* Zr3Se2 in I4/mmm: r²SCAN+D3(BJ) lattice parameter along the a axis 3.619 Å, lattice parameter c 16.38 Å, theoretical density 6.682 g/cm3, mean nearest-neighbour distance 2.749 Å, d_min(Se–first shell) 2.731 Å, maximum first-shell Se–neighbour separation r_max 2.822 Å